SOCl2/cubic TaN(100) adsorption system (bare surface, distorted), coverage 0.65 per nm², reacted: split into SO (on Ta) and 2 × Cl (on Ta), 2 S-Cl bonds opened
functional: r²SCAN+rVV10
remark: distant slab atoms move, so it may depend on the cell's size; the thin slab distorts; the surface is metastable, as it has a lower form
shortest bond from adsorbate S to surface Ta: 2.44 angstrom
shortest bond from adsorbate Cl to surface Ta: 2.38 angstrom
shortest bond from adsorbate O to surface Ta: 1.96 angstrom

H2S adsorbed on bare Ta(110), coverage 0.81 per nm², intact
functional: rev-vdW-DF2
remark: at best metastable, as a reacted form is lower in r2SCAN+rVV10
shortest bond from adsorbate S to surface Ta: 2.53 angstrom